Computed values

Q: What does PET-OMat-S+D3(BJ) (machine-learned potential) give for SbAlCl6 [C2/m, #12]?
A: The volume is 29.9 Å³/atom.

Task: estimate the OFR2 result for Sc4GeAsTe2 [P2/m].
Answer: density of states within about 0.2 eV of the Fermi level 0.325 states/eV per atom

Task: estimate the MGGAC result for Mn3Al3SiGe2 [Aem2, #39].
Answer: theoretical band gap 1.05 eV

Q: What does DFT (PBEsol) give for La2MnO4 [I4/mmm, #139]?
A: The density of states within about 0.4 eV of the Fermi level is 0.293 states/eV per atom, the spin polarisation near the Fermi level is -55.55 % and the largest spin moment on one atom is 3.182 μB.